DFT results

Ca3TiCBi2 in P-6m2, Ge substituting for Bi, 1 in 8 by PBEsol -> electronic DOS in a window of about ±0.4 eV centered on the Fermi energy 0.712 states/eV per atom
Bi5SbSe9, two-dimensional structure by PBE+D3(BJ) (remark: doubtful) -> CBM depth below vacuum 4.98 eV
B2Zr, (11-20)-oriented slab, about 9 Å thick, with titanium in place of the outermost zirconium by r²SCAN+rVV10 -> E_vac − E_F 4.65 eV
ZrTiBr2 in P3m1, sheet, 1 layer by PET-OMat-S (machine-learned potential) (remark: doubtful: it includes the strain energy of another functional's geometry) -> enthalpy of formation -0.92 eV per atom
GdN3Y2 (11-20) in P-3m1, #164, 5.2 Å thick film by PBEsol -> E_vac − E_F 2.70 eV
Zr3SSe5 in Cm by PBE+D3(BJ) -> V/N 24.0 A^3/atom
ordered CuIn0.5Al0.5Se2 (11-20) in P-3m1, #164, 7.9 Å thick film by PBE -> E_surf 0.03 J m⁻²
ordered PdSbTe0.75Se0.25 in R3, #146 by PET-MAD-S 1.6 (machine-learned potential) -> transverse sound velocity v_t of the polycrystalline aggregate 1.906 km/s, elastic Debye temperature θ_D 221.8 K
Cu2Ni (001) in I4/mmm, #139, 15.8 Å thick film by PBEsol (remark: doubtful) -> electronic DOS in a window of about ±0.2 eV centered on the Fermi energy 0.679 states/eV per atom
C3HfTa2 in Immm, #71, boron atom occupying a carbon lattice site (site 1 of 2), -1.5% biaxial strain in the (001) plane (cubic {110}), 1 in 15 substituted by PBEsol (remark: doubtful: it includes the strain energy of another functional's geometry) -> substitutional energy 0.50 eV
BeCo (110) in Pm-3m, #221, 3.6 Å thick film by PBEsol -> E_vac − E_F 4.92 eV
As2GaIn2P in Imm2, #44 by MACE-MPA-0 (machine-learned potential) -> wavenumber of the lowest-lying optical phonon at the Brillouin zone centre (negative if imaginary) 57.28 cm^-1
ordered KCl0.5Br0.5 (10-10) in R-3m, #166, 3.8 Å thick film by LDA -> E_surf 0.34 J m⁻²
ordered In0.5Ga0.5N (110) in I-42d, #122, 5.1 Å thick film by HSE06@PBE -> ionization potential 6.06 eV
ordered BiSbTe2.5Se0.5, two-dimensional structure by LAK (remark: doubtful) -> CBM depth below vacuum 4.38 eV
Ba4O12SnZr3 in P4/mmm, #123, neutral zirconium vacancy (site 1 of 2), 40-atom host supercell, chemical potentials taken from the elemental phases by PBEsol -> E_form 16.73 eV
SnSi3Ge2N8 in Pm by PBEsol (remark: doubtful) -> direction-averaged hole mass m_h (harmonic mean) 2.005 m_0
1T-HfSe2 in P-3m1, Ta substituting for Hf, 1 in 9 by LDA (remark: doubtful) -> total spin moment per cell 0.003 μ_B, maximum atom-resolved spin moment 0.000 μ_B
Mo2NbS8W in Pmm2, #25, neutral sulfur vacancy (site 1 of 4), 24-atom host supercell, chemical potentials taken from the elemental phases by PBEsol (remark: doubtful: it includes the strain energy of another functional's geometry) -> E_form 3.32 eV
ThCr2Si2-type BaPd2As2 in I4/mmm, (100) surface, 6.8 Å film by PBE -> E_surf 0.68 J m⁻²
PdF2-type F2Mg (001), 9.9 Å thick film by PBE -> CBM depth below vacuum 2.46 eV
CCdSiTe in P3m1, #156, gallium atom occupying a silicon lattice site, 1 out of 9 by PBEsol (remark: doubtful) -> mean dopant–nearest-neighbour distance 1.906 Å
Ge2NbSi2Ti (100) in C2, #5, 4.3 Å thick film by PBE -> electronic DOS in a window of about ±0.2 eV centered on the Fermi energy 0.475 states/eV per atom
Ni2V, (010)-oriented slab, about 7 Å thick, with chromium in place of the outermost vanadium by AM05 -> calculated band-gap energy 0.00 eV